With GFN1-xTB (tight binding), we obtain for TiMoS₂Se₂ (P3m1, trigonal) (-1.5% uniaxial strain parallel to [11̄00]) (remark: doubtful: it relaxed to a cell whose proportions differ from the given one's by over 8%) a calculated smallest direct gap of 0.439 eV. With revPBE, we obtain for B2 CoAl (external pressure of 20 GPa) a density of states within about 0.2 eV of the Fermi level of 0.374 states/eV per atom and a mean Fermi velocity of 3.405 10⁵ m/s. Calculations on Ni₂PAs (C2/m, monoclinic) (biaxial ε∥ = +0.8%, (100) plane) with SevenNet-l3i5 (machine-learned potential) yield an energy relative to the unstrained cell of 1.143 meV/atom and a mean in-plane stress, positive in tension of 1.707 GPa. Calculations on Pb₄GeSe₃Te₂ (Cm, monoclinic) with r2SCAN yield a mean electron effective mass of 0.24 m_e.